HSE06 on r2SCAN geometries predicts that a Zn atom (bonded to 5 O; 3.33 Å from the defect) at an O vacancy holding one H (charge -1; as H on metal; the missing O was bonded to 1 In, 1 Ga and 2 Zn; nearest metals Zn at 1.7 Å, Zn at 1.8 Å, Ga at 1.8 Å, In at 2.6 Å and Zn at 3.3 Å) in a-InGaZnO4 (cooling rate 270 K/ps) (remark: such values missed their lab check; a learned potential made the glass; it may ionize in a larger cell; metals trap two of the electrons, and in HSE06 such forms are almost never as stable as charge +1) has a quadrupole coupling C_Q of ⁶⁷Zn of 20.2 MHz.
r2SCAN-D4//rev-vdW-DF2 predicts that gaseous CdCl2 in the saturated vapor over solid CdCl2 (layered structure, space group R-3m, 1 formula unit per primitive cell) (remark: the same calculation in rev-vdW-DF2 missed its lab check on differences between like compounds; melting and decomposition are ignored) has a mole fraction (at the temperature where the vapor pressure is 1 Torr) of 0.99.